{"formula": "orthorhombic La6IrAg5", "sg": "Cmmm, No. 65", "xc": "DFT-r2SCAN", "Ag 4d electron count per atom (filled states)": 9.7, "occupied Ag 4d band center relative to the Fermi level [eV]": -5.08}
{"formula": "tetragonal Pt9Zn2Ga", "sg": "P4/mmm, No. 123", "xc": "DFT-r2SCAN", "Ga 4p electron count per atom (filled states)": 2.2, "occupied Ga 4p band center relative to the Fermi level [eV]": -4.98}